Formula  Symmetry  Functional  Result
GaAl3Sb4  I-42m  r2SCAN+rVV10  density 4.56 g/cc; decomposition energy (negative if stable) 2 meV per atom; crystal binding energy relative to isolated atoms 3.40 eV atom⁻¹
Bi7Te  P-3m1  r2SCAN+rVV10  density 9.35 g/cc; decomposition energy (negative if stable) 2 meV per atom; crystal binding energy relative to isolated atoms 2.60 eV atom⁻¹; density of states at the Fermi level 0.06 per eV per atom